According to r2SCAN, Al-site Cl at the commensurate IrAl(110)/TaN(0001) heterointerface, with TaN in the WC structure type and Ta-terminated (solute replacing the most open Al atom, one per 1.14 nm², 9:16 surface-cell coincidence, 5.9° rotation, strain on TaN -0.4% and -4.2%) (remark: not checked against measurements; an idealized interface, with no sites tried inside the TaN) has a segregation energy relative to a substitutional site in bulk IrAl (negative = favorable segregation) of -1.88 eV.